Simulation summary

We ran r2SCAN on BS (space group P2/m) (temperature: 300) and found that its directionally averaged lattice thermal conductivity κl at 300 K for a monoisotopic composition (Peierls–Boltzmann equation, r2SCAN) is 38.52 W/mK, its relative weight of four-phonon processes in the scattering of heat-conducting phonons at 300 K (r2SCAN Boltzmann transport) is 3.0 % and its phonon mean-free-path at a normalised accumulated thermal conductivity of 0.5 at 300 K (Peierls–Boltzmann equation, r²SCAN) is 83.3 nm.

When W2Se3S (space group P-6m2) (temperature: 300) is calculated with r2SCAN+rVV10, the directionally averaged lattice thermal conductivity κl at 300 K for a monoisotopic composition (Peierls–Boltzmann equation, r2SCAN) is 62.31 W/mK, the relative weight of four-phonon processes in the scattering of heat-conducting phonons at 300 K (r2SCAN Boltzmann transport) is 3.0 % and the phonon mean-free-path at a normalised accumulated thermal conductivity of 0.5 at 300 K (Peierls–Boltzmann equation, r²SCAN) is 234.4 nm.

When Zn₃Li₂Ge₃O₄N₄ (space group P222₁) (temperature: 300) is calculated with r2SCAN, the directionally averaged lattice thermal conductivity κl at 300 K for a monoisotopic composition (Peierls–Boltzmann equation, r2SCAN) is 22.67 W/mK, the relative weight of four-phonon processes in the scattering of heat-conducting phonons at 300 K (r2SCAN Boltzmann transport) is 3.6 % and the phonon mean-free-path at a normalised accumulated thermal conductivity of 0.5 at 300 K (Peierls–Boltzmann equation, r²SCAN) is 134.7 nm.

We ran r2SCAN+rVV10 on SnGe₂Te₃ (space group P3m1) (remark: without scattering by electrons) and found that its directionally averaged lattice thermal conductivity κl at 300 K for a monoisotopic composition (Peierls–Boltzmann equation, r2SCAN) is 1.40 W/mK and its lattice contribution to the thermal conductivity at 300 K, maximized over direction (Boltzmann equation, r2SCAN functional) is 1.97 W/mK.

We ran r2SCAN on Th₅Bi₂La₂O₁₀ (space group I4/mmm) (temperature: 300) and found that its directionally averaged lattice thermal conductivity κl at 300 K for a monoisotopic composition (Peierls–Boltzmann equation, r2SCAN) is 6.17 W/mK, its relative weight of four-phonon processes in the scattering of heat-conducting phonons at 300 K (r2SCAN Boltzmann transport) is 6.0 % and its phonon mean-free-path at a normalised accumulated thermal conductivity of 0.5 at 300 K (Peierls–Boltzmann equation, r²SCAN) is 21.0 nm.

We ran r2SCAN on SnSi₇N₁₀ (space group P2₁/m) (temperature: 300) and found that its directionally averaged lattice thermal conductivity κl at 300 K for a monoisotopic composition (Peierls–Boltzmann equation, r2SCAN) is 38.78 W/mK, its relative weight of four-phonon processes in the scattering of heat-conducting phonons at 300 K (r2SCAN Boltzmann transport) is 2.7 % and its phonon mean-free-path at a normalised accumulated thermal conductivity of 0.5 at 300 K (Peierls–Boltzmann equation, r²SCAN) is 69.4 nm.

When Be₁₅ZnO₁₆ (space group P3m1) (temperature: 300) is calculated with r2SCAN, the directionally averaged lattice thermal conductivity κl at 300 K for a monoisotopic composition (Peierls–Boltzmann equation, r2SCAN) is 139.86 W/mK, the relative weight of four-phonon processes in the scattering of heat-conducting phonons at 300 K (r2SCAN Boltzmann transport) is 4.4 % and the phonon mean-free-path at a normalised accumulated thermal conductivity of 0.5 at 300 K (Peierls–Boltzmann equation, r²SCAN) is 67.2 nm.

We ran r2SCAN+rVV10 on DySi₃O (space group P3̄m1) (temperature: 300) and found that its directionally averaged lattice thermal conductivity κl at 300 K for a monoisotopic composition (Peierls–Boltzmann equation, r2SCAN) is 17.41 W/mK, its relative weight of four-phonon processes in the scattering of heat-conducting phonons at 300 K (r2SCAN Boltzmann transport) is 4.4 % and its phonon mean-free-path at a normalised accumulated thermal conductivity of 0.5 at 300 K (Peierls–Boltzmann equation, r²SCAN) is 41.6 nm.

When WB₂S₄ (space group R3m) (temperature: 300) is calculated with r2SCAN+rVV10, the directionally averaged lattice thermal conductivity κl at 300 K for a monoisotopic composition (Peierls–Boltzmann equation, r2SCAN) is 158.31 W/mK, the relative weight of four-phonon processes in the scattering of heat-conducting phonons at 300 K (r2SCAN Boltzmann transport) is 4.0 % and the phonon mean-free-path at a normalised accumulated thermal conductivity of 0.5 at 300 K (Peierls–Boltzmann equation, r²SCAN) is 304.5 nm.

We ran r2SCAN+rVV10 on ReWNbS₆ (space group P2₁/m) (temperature: 300) and found that its directionally averaged lattice thermal conductivity κl at 300 K for a monoisotopic composition (Peierls–Boltzmann equation, r2SCAN) is 59.99 W/mK, its relative weight of four-phonon processes in the scattering of heat-conducting phonons at 300 K (r2SCAN Boltzmann transport) is 3.1 % and its phonon mean-free-path at a normalised accumulated thermal conductivity of 0.5 at 300 K (Peierls–Boltzmann equation, r²SCAN) is 220.2 nm.

When Si₂CS₂ (space group I4̄m2) (temperature: 300) is calculated with r2SCAN+rVV10, the directionally averaged lattice thermal conductivity κl at 300 K for a monoisotopic composition (Peierls–Boltzmann equation, r2SCAN) is 105.39 W/mK, the relative weight of four-phonon processes in the scattering of heat-conducting phonons at 300 K (r2SCAN Boltzmann transport) is 4.7 % and the phonon mean-free-path at a normalised accumulated thermal conductivity of 0.5 at 300 K (Peierls–Boltzmann equation, r²SCAN) is 162.8 nm.

When SnPdTi (space group P6₃mc) (temperature: 300) is calculated with r2SCAN, the directionally averaged lattice thermal conductivity κl at 300 K for a monoisotopic composition (Peierls–Boltzmann equation, r2SCAN) is 8.48 W/mK, the relative weight of four-phonon processes in the scattering of heat-conducting phonons at 300 K (r2SCAN Boltzmann transport) is 5.7 % and the phonon mean-free-path at a normalised accumulated thermal conductivity of 0.5 at 300 K (Peierls–Boltzmann equation, r²SCAN) is 82.2 nm.